First-principles data

Q: What does DFT-r2SCAN give for the PdBi₂/AlP(001) interface?
A: The interface energy is 0.89 J m⁻².

Task: estimate the DFT-r2SCAN result for Ti3Ga on Ge(110).
Answer: interface energy 0.39 J m⁻²